| compound | symmetry | system | experiment | method | remark | result |
|---|---|---|---|---|---|---|
| otherwise H-covered 3C-SiC(001)-2×1 | - | reaction N2(g) → N2* (addition to dangling bonds; one N atom bonds to each site) at the two atoms of one dimer (bare Si and bare Si), 1.52 nm² cell | - | r2SCAN+rVV10 | one of the step's bonds has already formed | change in zero-point energy on adsorption, before reaction 0.06 eV |
| Si(OH)F$_2$-GeH$_3$ + H$_2$O$_2$ reaction in water (Si–Ge bond oxidation, cluster model of SiGe) | - | 3 further explicit waters, etchant at 1 mol/L, multistep oxidation | - | PBE0-D3(BJ)/SMD//B3LYP-D4 | this method missed its lab check; ωB97M-V's barriers for Ge and SiGe are far above those from measured etch rates | activation free energy at 25 °C (largest rise from the reactants or any earlier minimum) 54.4 kJ/mol; log10 of the per-bond transition state theory rate in s⁻¹ at 25 °C in 1 M etchant 3.3 |
| Ruddlesden-Popper Sr5Ti4O13 with 1 Al for Ti and 1 Nb for Ti in 2 formula units | - | lowest arrangement found, stress-free, space group C2 | - | r2SCAN+rVV10 | not checked against measurements | average bond length d$_{av}$ of Al 1.918 angstrom; shortest Al bond length 1.909 angstrom; effective coordination number (ECN) of aluminum 6; maximum deviation of aluminum from its ideal crystallographic position 0.01 angstrom; maximum deviation of oxygen from its ideal crystallographic position 0.08 angstrom |
| AlEt3 adsorbed on fluorinated anatase TiO2(101), with 5.2 terminal F and 5.2 bridging F per nm² | - | coverage 0.86 per nm², reacted: split into AlC2H5 (on F) and C4H10 (unbound), 2 Al-C bonds opened and 1 C-C bond formed | - | RPBE-D3//r2SCAN+rVV10 | not checked against measurements; electrons probably enter the slab's conduction band, so it's sensitive to the cell and method; counts from the monomer, though the vapour can be largely dimers; other products may be lower | reactive adsorption energy relative to the gas-phase molecule (negative = exothermic) -4.13 eV |
| GaN in the flat-layer P6_3/mmc-type hexagonal structure (planarity imposed), 8.33% of cation sites occupied by Fe | - | stress-free, one quasi-random Ga44Fe4N48 cell | - | HSE06 on r2SCAN+rVV10 geometries | this method missed its lab check | calculated band gap (counting any defect levels) 2.3 eV |
| Sr-deficient perovskite SrHfO$_3$ with 1 Sr-site vacancy and 2 Sr-site Gd per 8 f.u. | - | lowest arrangement found, stress-free, space group Pm, pseudocubic axes a ≤ b ≤ c | - | DFT (LDA) | the same calculation in r2SCAN+rVV10 missed its lab check | polar soft-mode frequency ω$_{SM}$ along a 87 1/cm; soft-mode wavenumber along b 133 1/cm; frequency of the soft mode polarized along c 267 1/cm; fraction of the a-axis ionic permittivity due to the soft mode 0.18; soft-mode share of the b-axis lattice permittivity 0.10; soft-mode fraction of the ionic dielectric tensor component ε$_{ion}$,cc 0.19 |
| pristine Rh(111) | - | ordered monolayer of the phosphonic acid C12H27O3P (R-PO(OH)2 → RPO3* + H2, R = dodecyl), 4.6 molecules per nm², 2 per cell | - | optB88-vdW on rev-vdW-DF2 geometries | this kind of calculation missed its lab check; such changes were mostly too negative; noisy by about 0.05 eV | coating-induced work function change -1.07 eV |
| tetragonal TaTiN$_2$ | I4$_1$/amd | V_Ti–O complex, O next to 1 Ti and 2 Ta and 3 N, including the vacancy's formation, O taken from H2O with release of H2, removed Ti referred to the pure element | - | r2SCAN+rVV10 on rescaled r2SCAN geometries | not checked against measurements; the real crystal is probably full of vacancies, unlike this ideal one | solution energy without ZPE correction 3.50 eV; ZPE-corrected solution energy (ZPE from r2SCAN) 3.31 eV |
| atomic Cl on the Al/Ru-terminated RuAl(110) surface | - | 1.3 Cl atoms/nm², most stable site | - | rev-vdW-DF2 | - | greatest distance moved by a host atom 0.10 angstrom; host deformation energy 0.10 eV |
| orthorhombic platinum silicide (PtSi) | Pnma | (101) slab, MnP-type structure, axes b < a < c, 16.3 Å slab, relaxed in the 1×1 cell, cut between atomic planes 0.78 Å apart, with Si outermost on both sides | PtSi (Pnma): work function 5.4 eV (approximate mid-value of reported values) | DFT (r2SCAN) | in r2SCAN the structure is unstable, or nearly so, even before it's strained | E$_{vac}$ − E$_F$ 5.1 eV |
| adsorbed atomic F on Al-terminated NiAl(100) | - | - | - | detailed balance with unit sticking on r2SCAN+rVV10//rev-vdW-DF2 | the same calculation in rev-vdW-DF2 missed its lab check on binding energies | log10(k$_d$/s⁻¹) for desorption at 200 °C -48.8; log10(k$_d$/s⁻¹) for desorption at 300 °C -37.8; log10(k$_d$/s⁻¹) for desorption at 400 °C -30.1 |
| Al(dmap) adsorbed on Al/Cu-terminated θ-CuAl2(101) | - | dmap: 1-dimethylamino-2-propoxide | - | r2SCAN+rVV10//rev-vdW-DF2 | the same calculation in rev-vdW-DF2 missed its lab check | ΔE$_{form}$, energy zero set by solid Al and CH$_4$, H$_2$O, NH$_3$ and H$_2$ gases 2.29 eV |